First-principles data

compound & symmetry & method & result \\
\hline
ScNiIn$_2$ & Cmcm, no. 63 & r²SCAN & bulk modulus 98 GPa \\
RbCON$_4$H & P$\bar{1}$, no. 2 & r²SCAN & theoretical band gap 4.16 eV \\
ScPaF$_8$ & P4/mcc, no. 124 & r²SCAN & net magnetic moment 0.00 μB/atom \\
CsMnFeF$_6$ & P4$_1$, no. 76 & r²SCAN & density 4.10 g/cm³; energy above competing phases -9 meV/atom; cohesive energy 4.42 eV/atom \\
BeB2O4 & Pc & HSE & theoretical least direct gap 10.48 eV \\
Li$_4$(SO$_4$)S & Ima2, no. 46 & r²SCAN & volume 13.3 Å³/atom \\
KCr$_3$Se$_3$S$_2$ & C2/m, no. 12 & GGA-PBE & formation energy -0.75 eV/atom \\
chalcopyrite TlCuTe$_2$ & - & r2SCAN+rVV10 & shear modulus 18 GPa; Young's modulus 49 GPa \\